| Formula | Space group | Case | Method | Remark | Result | experiment |
|---|---|---|---|---|---|---|
| beta-GaS | P6_3/mmc, #194 | -0.8% (0001) biaxial strain | PBE+D3(BJ) | - | calculated band gap 1.59 eV | unstrained GaS (P63/mmc): band gap 2.5 eV |
| orthorhombic ordered Hf0.5Ti0.5VO4 | Imm2, #44 | - | PBE+rVV10L | - | net moment 0.17 μB per atom | - |
| tetragonal BaSnTi2O6 | P4/mmm, #123 | - | PBEsol | - | volume 12.2 Å³ per atom | - |
| trigonal Ga2AlP2N | P3m1, #156 | - | PBEsol | - | lattice constant a 3.643 Å; lattice constant c 8.906 Å; density 3.932 g/cm³; mean distance to the nearest neighbour 2.134 Å; shortest distance from N to its first shell of neighbours 1.884 Å; longest distance from N to its first shell of neighbours 1.884 Å | - |
| TiZn2 Laves phase | - | +3% (0001) biaxial strain | PBEsol | doubtful | density of states within about 0.4 eV of the Fermi level 1.105 states/eV per atom | - |
| trigonal ZnSiN2 | P3m1, #156 | - | MACE-MPA-0 (machine-learned potential) | without LO-TO splitting | top optical phonon 963 cm⁻¹ | - |
| hexagonal CaAgGe | P-62m, #189 | +1.5% (0001) biaxial strain | r2SCAN | - | strain normal to the (0001) plane -1.291 % | - |
| diamond-cubic Ge | - | - | CHGNet 0.3.0 (machine-learned potential) | - | Vickers hardness (empirical estimate) 0.651 GPa; longitudinal speed of sound in a polycrystal 3.429 km/s; transverse speed of sound in a polycrystal 0.924 km/s; elastic Debye temperature 109.0 K | microindentation hardness 800 kgf/mm² (single crystal), longitudinal speed of sound 5400 m/s (low frequency), transverse speed of sound 3.18 km/s (298 K, quasi-isotropic), Debye temperature 360 K (approximate value) |